Simulation summary

| compound | symmetry | system | method | remark | result |
|---|---|---|---|---|---|
| single Mo atom adsorbed at an A-type, square-microfaceted step of Au(111) | - | - | transition-state theory on r2SCAN+rVV10 | this method missed its lab check on barriers; the adatom is metastable, as it's lower once it enters or rearranges the surface | rate constant k(25 °C) per path for descent of the step by hopping 500000 s⁻¹; rate constant k(100 °C) per path for descent of the step by hopping 1e+07 s⁻¹; rate constant k(250 °C) per path for descent of the step by hopping 3.3e+08 s⁻¹; rate constant k(400 °C) per path for descent of the step by hopping 2.2e+09 s⁻¹ |
| added Fe atom in a-Si3N4 | - | mean over the most stable site of each cell | DFT (r2SCAN) | not checked against measurements; a learned potential made the glass; the guest binds to a flaw of the glass in some cells; charge or spin leaves the guest in some cells; inside a band | trap level Et − Ev (3+/2+) -0.38 eV |
| bare monoclinic HfO2(001) | - | ordered monolayer of the phosphonic acid C6H2F5O3P (R-PO(OH)2 → RPO3H* + H*, R = pentafluorophenyl, H* on a surface anion), 2.53 molecules per nm², 2 per cell | optB88-vdW on rev-vdW-DF2 geometries | this kind of calculation missed its lab check; such changes were mostly too negative; the surface may rebuild to a lower form; protons moved, so the layer isn't quite the equation's product; includes a rearrangement of the surface | surface-dipole contribution to the work function change on coating (vacuum-level step, no band bending) -1.03 eV |
| hydroxyl-terminated α-Al2O3(0001) (15.3 μ-OH/nm²) | - | band of the O-H stretch of hydrogen-bonded OH bonded to two Al (one mode per cell) at the reacting site before the step O-H* + Si(nPr)Cl3 → O-Si(nPr)Cl2* + HCl, cell area 1.4 nm² | rev-vdW-DF2 | not checked against measurements | surface-normal component of the infrared intensity per cell 0.2 km/mol |
| layered hexagonal (held flat) AlN with Mg on 12.5% of the cation sites and Zr on 12.5% of the cation sites, with the dopants confined to every second basal plane | - | stress-free, Al36Mg6Zr6N48 cell | HSE06 on r2SCAN+rVV10 geometries | not checked against measurements | energy above the wurtzite phase 145.6 meV per formula unit |
| one-electron, one-H⁺ reduction of aqueous [TiCl(OH)(H2O)4]²⁺ giving [TiCl(H2O)5]²⁺ | - | - | r2SCAN-D4/SMD//B3LYP-D4 with 12 explicit outer waters | the method's mean absolute error on like measurements is 0.30 V | E⁰ vs. standard hydrogen electrode -0.46 V |
| TiAlN2 | I41/amd, No. 141 | Al-site Ga, chemically ordered alloy | RPBE on r2SCAN geometries | not checked against measurements | defect formation energy of dissolved Ga, chemical potentials fixed by bulk Ga and bulk Al 2.66 eV |
| charge-compensated Ba-doped tetragonal Hf0.75Zr0.25O2 (P42/nmc) with Ba on 3.12% of cation sites and vacancies on 1.56% of O sites | - | fully relaxed, single Hf23Zr8BaO63 SQS | DFT-LDA | the same calculation in r2SCAN+rVV10 missed its lab check; the tetragonal cell is distorted, and is tetragonal only on average | total energy relative to the ferroelectric orthorhombic phase (Pca21) 33.4 meV per formula unit |
| interface-adjacent H interstitial at the coherent Al0.5Ga0.5N/GaN(0001) heterointerface | - | 5.1 Å into GaN from interface 2, N face (000-1) of GaN against Al0.5Ga0.5N, bonded to 1 N at charge +1 and to 3 Ga at charge -1 | HISS | one site in one model; shallow levels aren't counted; its depth differs with its charge | equilibrium charge state with EF = E_VBM of GaN 1 e; stable charge state at the CBM of GaN -1 e |
| aqueous cleavage of the Ge-O bond of GeH2(GeH3)-OH (a cluster model of germanium) by water | - | model with 3 extra explicit waters, reacting associatively in pure water | ωB97M-V/SMD//B3LYP-D4 | this method missed its lab check; the change with temperature is unreliable | largest free energy barrier at 80 °C measured from the reactants or any preceding minimum 110.3 kJ/mol; log10 k (Eyring, per bond, k in s⁻¹, 80 °C, pure water) -3.4; largest free energy barrier at 160 °C measured from the reactants or any preceding minimum 122.8 kJ/mol; log10 k (Eyring, per bond, k in s⁻¹, 160 °C, pure water) -1.8 |
| a shorted capacitor of polar (Pca21) Hf0.5Zr0.5O2 (001) between O-ended IrO2(100) electrodes | - | 8 cation planes thick, ordered alloy, rutile IrO2 strained to fit the film, abrupt single-domain model, polarization counted from cubic fluorite, with 1 O added for each outermost cation at its top interface, polarized away from the top interface | LDA on r2SCAN+rVV10 geometries | not checked against measurements; the film became distorted at an interface | E⊥ in the film (normal to the film plane, negative if opposing P) -10.6 MV/cm |
| decomposition of SiClF3* to SiF3* + Cl* over silicon-terminated tetragonal WSi2(112) with preadsorbed fluorine (9.6 atoms/nm²) | - | surface cell area 1.24 nm² | harmonic transition-state theory on RPBE//rev-vdW-DF2 | the surface itself rearranges; the layer rearranges into a higher form than its reference, and a lower one may exist; an adsorbed state may be short-lived; the barrier may be too high, as the path starts above the reactants' lowest state; may include a further rebuilding of the surface | log10(k_rev/s⁻¹) at 300 °C, per site at unit coverages -5.3 |
| bare W(110) surface | - | C atom (bonded to H, 2 C and Hf, and to W of the surface) of intact adsorbed HfCp(NMe2)3, 0.88 nm⁻² coverage | PBEsol ΔSCF on r2SCAN+rVV10 geometries | its lab check passed, but had no case like this; partly dissociated, with a bond stretched by over 18% | BE(C 1s) relative to the Fermi edge with single-line experimental calibration 284.13 eV |
| GaAs(110), with one OH on each top Ga and one H on each top As | - | those unreacted O-H bonds that were held in place (2 per cell) around the step O-H* + SiMe3(NMe2) → O-SiMe3* + HNMe2, 1.4 nm² cell | finite-field PBEsol | not checked against measurements; each bond is taken as a local mode | summed IR stretch intensity (before the step, E ⊥ surface) 18 km/mol |
| the reaction Si3H8* → SiH3SiHSiH3* + H* on Si-terminated NiSi2(111) precovered with 5.2 CH2CHCH2 per nm² | - | 1.15 nm² cell | optB88-vdW//rev-vdW-DF2 | the same calculation in rev-vdW-DF2 missed its lab check on clean surfaces' barriers; the layer has a lower arrangement that the search missed; the surface itself rearranges; the layer rearranges into a lower form than its reference; the search may have missed a lower arrangement of the layer; the barrier may be too low, as DFT didn't follow the whole path | apparent activation energy relative to the gas-phase reactant 0.86 eV |
| missing O atom near the interface of Al2O3 with 4H-SiC(0001) | - | 0.5 Å into the amorphous Al2O3 from interface 2, the C face, (000-1), of 4H-SiC against Al2O3, total charge +1, reaction: H in the O vacancy → the vacancy + H on a nearby anion | r2SCAN + harmonic transition-state theory | one path at one site in one model; the products have a lower arrangement; only H's modes are counted; no tunnelling; not checked against measurements | deuterium kinetic isotope effect (kH/kD) for the backward reaction at 125 °C 4.4; deuterium kinetic isotope effect (kH/kD) for the backward reaction at 400 °C 2.5 |
| SiO2 (amorphous, dried, strained and exposed Si, free OH: 1.4/nm²) | - | C atom (bonded to 3 H and N; one of 10 alike) of intact adsorbed Ta(NMe2)5, 0.69 nm⁻² coverage | r2SCAN ΔSCF on r2SCAN+rVV10 geometries | not checked against measurements; one small patch, and a learned potential made the glass; the surface is metastable, as it has a lower form; at best metastable, as a reacted form is lower | ΔEB(C 1s) relative to C bonded to 3 H and N in the free Ta(NMe2)5 molecule 1.04 eV; initial-state part of the C 1s shift (relative to C bonded to 3 H and N in gaseous Ta(NMe2)5) 1.70 eV; final-state (screening) part of the C 1s shift (relative to C bonded to 3 H and N in gaseous Ta(NMe2)5) -0.66 eV |
| supported Pd_4 cluster on bare RuO2(110) | - | no reaction with the surface | r2SCAN+rVV10 | this method missed its lab check; the slab's magnetism may be an artefact | energy difference between heaped or upright and flat-lying structures (former minus latter) 0.37 eV |
| reaction Ta(NH2)(Cp)* → Ta(NH2)* + (Cp)* on N-terminated ε-TaN(10-11) | - | - | harmonic transition-state theory on r2SCAN+rVV10//rev-vdW-DF2 | the same calculation in rev-vdW-DF2 missed its lab check on barriers; the saddle has no imaginary mode on a rigid slab; the surface itself rearranges | log10 of the forward rate coefficient in s⁻¹ at 200 °C -13.9; log10 of the forward rate coefficient in s⁻¹ at 300 °C -9.1; log10 of the forward rate coefficient in s⁻¹ at 400 °C -5.8; log10(k_rev/s⁻¹) at 300 °C, per site at unit coverages -2.8 |
| a-GaZnO (Ga:Zn = 1:5) | - | Zn atom (bonded to 4 O; 3.93 Å from the defect) at an O vacancy holding one H (charge +1; as H on metal; the missing O was bonded to 1 Ga and 2 Zn; nearest metals Zn at 1.7 Å, Zn at 1.9 Å, Ga at 2.4 Å, Zn at 2.8 Å and Zn at 2.8 Å) | HSE06 on r2SCAN geometries | such values missed their lab check; a learned potential made the glass | ⁶⁷Zn quadrupole coupling constant (C_Q) 34.3 MHz |
| TaB2 (tantalum diboride) | P6/mmm, No. 191 | Ta-site Li | RPBE on r2SCAN geometries | not checked against measurements | defect formation energy of dissolved Li, chemical potentials fixed by bulk Li and bulk Ta -0.63 eV |
| Ta2AlC | P63/mmc, No. 194 | Si diffusion via vacancies, on the Al sublattice, in a pair with one Al vacancy | PBEsol on r2SCAN geometries | the same calculation in r2SCAN missed its lab check | activation energy of diffusion at a fixed vacancy concentration 0.56 eV |
| clean nickel (111) surface | - | ordered monolayer of the phosphonic acid C6H7O3P (R-PO(OH)2 → RPO3H* + ½ H2, R = phenyl), 3.21 molecules/nm², 1 per cell | r2SCAN+rVV10 on rev-vdW-DF2 geometries | not checked against measurements | energy change per molecule on reaction of the gas with the uncoated surface (negative if energy is released) -2.18 eV; work function of the bare surface 5.04 eV |
| bare tetragonal SrTiO3(001), SrO-ended, after 9.9 O per nm² were each replaced by 2 F | - | reaction O(surface) + 2 HF(g) → 2 F(surface) + H2O(g), 1.21 nm² surface cell | HSE06//r2SCAN+rVV10 | not checked against measurements; a rebuilt layer, which a real surface needn't reach | mean differential reaction energy over the range from zero to this coverage -2.31 eV; avg. reaction energy, initial coverage 7.4 nm⁻², final coverage as stated -2.12 eV |
| gas-phase reaction of IrCl(CO)3 with CH3CH(CH3)OH to form Ir(CH3CH(CH3)O)(CO)3 by proton transfer and HCl elimination | - | - | PBE0-D3(BJ)//ωB97X-D3(BJ) | the same calculation in ωB97M-V missed its lab check on transition metals' reaction enthalpies | enthalpy of reaction at 298 K 88.7 kJ/mol |
| F-decorated V_O near the interface between Al2O3 and GaN(0001) | - | interface 1 between GaN (Ga face, (0001)) and amorphous Al2O3, 4.8 Å into the Al2O3 | hybrid DFT (HSE06) | one site in one model; a lower state of another sort isn't counted; a lower structure may be missing; not checked against measurements | F dissociation energy to an interstitial site 5.2 Å into a-Al2O3, EF at the GaN VBM (positive if bound) 2.66 eV; energy gained by binding F, relative to interstitial F 5.2 Å into a-Al2O3, for EF at the centre of the GaN gap 2.66 eV |
| amorphous Ta2O5 with 4.7 OH per nm² | - | C atom (in C5H16NSi, which has no bond to the surface; bonded to 3 H and N; C-N 1.49 Å) of reacted SiMe3(NMe2) (turned into C5H16NSi (with H from the slab, with no bond to the surface)), coverage 0.79 per nm² | HSE06 ΔSCF on r2SCAN+rVV10 geometries | not checked against measurements; one small patch, and a learned potential made the glass; the surface is metastable, as it has a lower form; other products may be lower | C 1s BE shift referenced to C attached to 3 H and one N in TMSDMA vapor -0.08 eV |
| transition state of the gas-phase addition MoO2(acac)2 + Si2H6 → MoO(SiH3O)(SiH3)(acac)2 | - | singlet path; acac: acetylacetonate | ωB97X-D3(BJ) | - | length of the Si-Si bond being cleaved 2.46 angstrom; Mayer bond order of the breaking Si-Si bond 0.63; length of the developing molybdenum–silicon bond 2.94 angstrom; Mayer bond order of the forming Mo-Si bond 0.46; length of the developing silicon–oxygen bond 1.87 angstrom; Mayer bond order of the forming Si-O bond 0.61 |
| monoclinic zirconium(IV) oxide | - | Zr-site Y complexed with O-site C, charge 0, spin 1/2, on the O site with 3 Zr at a mean 2.09 Å, about C1 symmetry, nucleus: Zr with 7 O at 2.04 to 2.28 Å, 3.17 Å from the atom with the most spin | hybrid DFT (HSE06) | the isotropic part lacks core polarization | anisotropic component (A∥ − A_iso)/2 of the ⁹¹Zr hyperfine tensor -2.00 MHz |
| Ti2AlN | P63/mmc | K migration by the vacancy mechanism, on Al's site, paired with a vacancy of Al | PBEsol on r2SCAN geometries | not checked against measurements; activation energies built on it missed their lab check | migration barrier within the (001) plane 1.09 eV; energy of the highest solute–vacancy exchange transition state above the lowest-energy solute–vacancy pair 1.09 eV |
| (OH + H)/Ge(100)-(2×1) (one pair per dimer, all OH on one side of the row) | - | C atom (in C8H24N4Ta; bonded to 3 H and N; one of 8 alike) of the adsorbed product of the step O-H* + Ta(NMe2)5 → O-Ta(NMe2)4* + HNMe2, 0.78 nm⁻² coverage | r2SCAN on r2SCAN+rVV10 geometries | the product may have lower forms | ground-state Bader charge of C 0.41 e; q_Bader(C) with the core hole (hole charge included) -0.74 e; change in adsorbate Bader electron population from the ground state to the core-hole state (overestimates electron transfer) 0.12; spread of the C 1s initial-state shifts across like atoms (highest minus lowest) 0.52 eV |
| amorphous In-Zn oxide (In:Zn = 1:5) | - | Zn atom (bonded to 4 O; 3.60 Å from the defect) at an O vacancy holding one H (charge +1; as H on metal; the missing O was bonded to 1 In and 3 Zn; nearest metals Zn at 2.0 Å, Zn at 2.2 Å, In at 2.6 Å, Zn at 2.7 Å and Zn at 3.2 Å) | LAK on r2SCAN geometries | such values missed their lab check; a learned potential made the glass | ⁶⁷Zn quadrupole coupling constant (C_Q) 18.0 MHz |